DFT results

Q: What does RPBE give for a single Mn adatom on Pt(111) under 3% of biaxial tension (remark: not checked against measurements)?
A: The hopping diffusion barrier in the easiest direction is 0.139 eV.

Task: estimate the RPBE result for a single Co atom adsorbed on Cu(100) with 1/4 of the top-layer Cu atoms replaced by Co (remark: not checked against measurements; the added element's arrangement is assumed).
Answer: hopping diffusion barrier in the easiest direction 0.950 eV

Task: estimate the RPBE result for a single V adatom on Ti(0001) (remark: the same calculation in r2SCAN+rVV10 missed its lab check on barriers).
Answer: hopping diffusion barrier in the easiest direction 0.034 eV

Q: What does GGA-PBEsol give for one Ag adatom on strained Ru(0001) (εxx = εyy = +1.5%) (remark: not checked against measurements)?
A: The hopping diffusion barrier in the easiest direction is 0.081 eV.

Q: What does r²SCAN+rVV10 give for a single Ru adatom on monolayer MoSe2 (remark: this method missed its lab check on barriers)?
A: The hopping diffusion barrier in the easiest direction is 0.962 eV.

Q: What does GGA-PBEsol give for a single W adatom on a pseudomorphic Ru monolayer on W(110) (remark: not checked against measurements; the adatom is metastable, as it's lower once it enters or rearranges the surface; it may sink or react before it hops; the clean slab's structure differs between functionals; the added element's arrangement is assumed)?
A: The hopping diffusion barrier in the easiest direction is 0.749 eV and the barrier for exchange with a surface atom is 0.558 eV.

Task: estimate the r²SCAN+rVV10 result for an Al self-adatom on Al(111) with 25 at.% Mg in the outermost layer (remark: not checked against measurements; the added element's arrangement is assumed).
Answer: hopping diffusion barrier in the easiest direction 0.736 eV and barrier for exchange with a surface atom 0.761 eV

Task: estimate the r²SCAN+rVV10 result for an O adatom on V(110) (remark: this method missed its lab check on barriers; the slab's magnetism may be an artefact).
Answer: hopping diffusion barrier in the easiest direction 0.571 eV

Task: estimate the r²SCAN+rVV10 result for a single Ni adatom on clean InP(110) (remark: this method missed its lab check on barriers; the adatom is metastable, as it's lower once it enters or rearranges the surface; it lies within the top layers, so is no ordinary adatom).
Answer: hopping diffusion barrier in the easiest direction 0.563 eV and hopping diffusion barrier in the second easiest direction 1.486 eV

Task: estimate the r²SCAN+rVV10 result for a Ni adatom on Pd(100) (remark: this method missed its lab check on barriers; the slab's magnetism may be an artefact).
Answer: hopping diffusion barrier in the easiest direction 0.875 eV and barrier for exchange with a surface atom 0.709 eV

Q: What does r²SCAN+rVV10 give for a single V adatom on Ni(111) (remark: this method missed its lab check on barriers; functionals disagree on its spin)?
A: The hopping diffusion barrier in the easiest direction is 0.075 eV.

Q: What does r²SCAN+rVV10 give for a single Nb adatom on Ag(100) (remark: this method missed its lab check on barriers)?
A: The hopping diffusion barrier in the easiest direction is 0.582 eV and the barrier for exchange with a surface atom is 0.565 eV.

Task: estimate the GGA-PBEsol result for a single Zn adatom on Au(111) (remark: the same calculation in r2SCAN+rVV10 missed its lab check on barriers).
Answer: hopping diffusion barrier in the easiest direction 0.107 eV and barrier for exchange with a surface atom 0.720 eV

Task: estimate the HSE06//r²SCAN+rVV10 result for a single Ta adatom on monolayer MoTe2 (remark: the same calculation in r2SCAN+rVV10 missed its lab check on barriers; the adatom is metastable, as it's lower once it enters or rearranges the surface; it may sink or react before it hops; the program warned about an electronic state).
Answer: hopping diffusion barrier in the easiest direction 0.655 eV

Q: What does r²SCAN+rVV10 give for a Rh adatom on Re(0001) (remark: this method missed its lab check on barriers)?
A: The hopping diffusion barrier in the easiest direction is 0.564 eV.

Task: estimate the GGA-PBEsol result for a Ti adatom on Mo(211) (remark: the same calculation in r2SCAN+rVV10 missed its lab check on barriers).
Answer: hopping diffusion barrier in the easiest direction 0.417 eV, hopping diffusion barrier in the second easiest direction 2.232 eV and barrier for exchange with a surface atom 1.331 eV

Task: estimate the GGA-PBEsol result for a lone Os adatom on otherwise adsorbate-free α-Al2O3(0001) (remark: the same calculation in r2SCAN+rVV10 missed its lab check on barriers).
Answer: hopping diffusion barrier in the easiest direction 0.509 eV

Q: What does rev-vdW-DF2 give for a lone Ru adatom on biaxially stretched single-layer WSe2 (3% tensile strain) (remark: the same calculation in r2SCAN+rVV10 missed its lab check on barriers)?
A: The hopping diffusion barrier in the easiest direction is 1.072 eV.

Task: estimate the GGA-PBEsol result for one W adatom on strained Ta(110) (εxx = εyy = +1.5%) (remark: not checked against measurements).
Answer: hopping diffusion barrier in the easiest direction 0.858 eV

Task: estimate the HSE06//r²SCAN+rVV10 result for a single W adatom on monolayer h-BN under 1.5% of biaxial tension (remark: the same calculation in r2SCAN+rVV10 missed its lab check on barriers; functionals disagree on its spin).
Answer: hopping diffusion barrier in the easiest direction 0.009 eV

Task: estimate the r²SCAN+rVV10 result for a single Cl adatom on monolayer WS2 (remark: this method missed its lab check on barriers).
Answer: hopping diffusion barrier in the easiest direction 0.226 eV

Q: What does r²SCAN+rVV10 give for a single P adatom on bare CoSi2(111), ending in a Si-Co-Si trilayer (remark: this method missed its lab check on barriers)?
A: The hopping diffusion barrier in the easiest direction is 0.335 eV.

Task: estimate the HSE06//r²SCAN+rVV10 result for a single Au adatom on monolayer 1T-HfSe2 (remark: the same calculation in r2SCAN+rVV10 missed its lab check on barriers; the program warned about an electronic state; may depend on the cell and k-mesh).
Answer: hopping diffusion barrier in the easiest direction 0.168 eV

Task: estimate the r²SCAN+rVV10 result for a single Y adatom on Rh(100) (remark: this method missed its lab check on barriers; the program warned about an electronic state).
Answer: hopping diffusion barrier in the easiest direction 0.503 eV

Q: What does rev-vdW-DF2 give for a single Pd adatom on bare TaC(100) (remark: the same calculation in r2SCAN+rVV10 missed its lab check on barriers)?
A: The hopping diffusion barrier in the easiest direction is 0.356 eV.

Q: What does GGA-PBEsol give for a W adatom on Hf(0001) (remark: the same calculation in r2SCAN+rVV10 missed its lab check on barriers; the search for paths was incomplete; a lower route may have been missed; functionals disagree on its spin)?
A: The hopping diffusion barrier in the easiest direction is 0.282 eV.

Task: estimate the HSE06//r²SCAN+rVV10 result for one In adatom on unpassivated Si(100) with buckled Si–Si dimers in a p(2×2) arrangement (remark: the same calculation in r2SCAN+rVV10 missed its lab check on barriers; may depend on the cell and k-mesh).
Answer: hopping diffusion barrier in the easiest direction 0.308 eV and hopping diffusion barrier in the second easiest direction 0.308 eV

Task: estimate the rev-vdW-DF2 result for an isolated Ni atom adsorbed on the basal plane of single-layer 1T-ZrS2 (remark: the same calculation in r2SCAN+rVV10 missed its lab check on barriers).
Answer: hopping diffusion barrier in the easiest direction 1.016 eV

Q: What does rev-vdW-DF2 give for a single Fe adatom on bare RuAl(110) (remark: the same calculation in r2SCAN+rVV10 missed its lab check on barriers)?
A: The hopping diffusion barrier in the easiest direction is 0.843 eV.

Q: What does HSE06//r²SCAN+rVV10 give for an isolated Ru atom adsorbed on the basal plane of single-layer 1T-PtS2 (remark: the same calculation in r2SCAN+rVV10 missed its lab check on barriers; the adatom is metastable, as it's lower once it enters or rearranges the surface; it may sink or react before it hops; functionals disagree on its spin)?
A: The hopping diffusion barrier in the easiest direction is 0.388 eV.

Q: What does GGA-PBEsol give for an isolated Ti adatom on fully H-terminated diamond(111), one H per top C atom (remark: the same calculation in r2SCAN+rVV10 missed its lab check on barriers; a barrier under about 0.01 eV isn't resolved)?
A: The hopping diffusion barrier in the easiest direction is 0.002 eV.

Q: What does RPBE give for an isolated Au adatom on Ir(111) under 3% biaxial compressive strain (remark: not checked against measurements)?
A: The hopping diffusion barrier in the easiest direction is 0.117 eV.